Calculated properties

tetragonal HfY$_{4}$N$_{5}$(110) (I4/m), 10.7 Å thin film by GGA-PBEsol => DOS near E$_{F}$ (about ±0.2 eV) 0.188 states/eV per atom
hexagonal Cu$_{5}$Au (P$\bar{6}$2m) by HSEsol => DOS near E$_{F}$ (about ±0.2 eV) 0.238 states/eV per atom
trigonal Zr$_{2}$O(11$\bar{2}$0) (P$\bar{3}$m1), 8.2 Å thin film by r²SCAN+rVV10 => DOS near E$_{F}$ (about ±0.2 eV) 0.559 states/eV per atom
NbMo, (110) film, about 9 Å thick, with Ti for the outermost Nb by GGA-PBEsol (remark: doubtful) => DOS near E$_{F}$ (about ±0.2 eV) 1.207 states/eV per atom
monoclinic TaSn$_{2}$TiS$_{8}$ (P2/m), ultrathin sheet, 2 monolayers by LDA (remark: doubtful) => DOS near E$_{F}$ (about ±0.2 eV) 0.192 states/eV per atom
hexagonal Sn$_{5}$NiY$_{3}$(10$\bar{1}$0) (P$\bar{6}$2m), 6.6 Å thin film by GGA-PBEsol => DOS near E$_{F}$ (about ±0.2 eV) 0.570 states/eV per atom
Nb$_{3}$Ti$_{3}$Zr, (001) slab, ~15 Å thick, indexed on the ordered crystal's axes by HSE => DOS near E$_{F}$ (about ±0.2 eV) 1.016 states/eV per atom
hexagonal RuB (ruthenium monoboride) (P6$_{3}$/mmc) by HSE12s => DOS near E$_{F}$ (about ±0.2 eV) 0.196 states/eV per atom, average v$_{F}$ 8.646 10⁵ m/s
PtNi2, (010) film, about 11 Å thick, with Co for the outermost Ni by LDA => DOS near E$_{F}$ (about ±0.2 eV) 1.593 states/eV per atom, spin polarisation in the vicinity of the Fermi level -61.52 %, max. atomic spin moment m$_{s}$ 1.887 μ_B
Ca2NiCu (R3m), (11-20) surface, 6.1 Å film by GGA-PBEsol => DOS near E$_{F}$ (about ±0.2 eV) 0.713 states/eV per atom
tetragonal AuRu$_{4}$Sc$_{5}$(101) (P4/mmm), 9.4 Å thin film by HSE12 => DOS near E$_{F}$ (about ±0.2 eV) 0.401 states/eV per atom
tetragonal Au$_{4}$TiMg(110) (P4/mmm), 7.2 Å thin film by GGA-PBEsol => DOS near E$_{F}$ (about ±0.2 eV) 0.810 states/eV per atom
monoclinic Co$_{4}$Rh$_{2}$Ir(100) (C2/m), 4.2 Å thin film by LDA => DOS near E$_{F}$ (about ±0.2 eV) 1.493 states/eV per atom, spin polarisation in the vicinity of the Fermi level -28.52 %, max. atomic spin moment m$_{s}$ 1.804 μ_B
monoclinic InAuMgCa(110) (C2/m), 4.1 Å thin film by rMS-RPBEl (remark: doubtful) => DOS near E$_{F}$ (about ±0.2 eV) 0.710 states/eV per atom
Y3AgAl3Ge2 (P-62m) by BLYP => DOS near E$_{F}$ (about ±0.2 eV) 0.462 states/eV per atom
tetragonal GaNi$_{2}$La$_{2}$ (P4/mbm) by LDA => DOS near E$_{F}$ (about ±0.2 eV) 0.676 states/eV per atom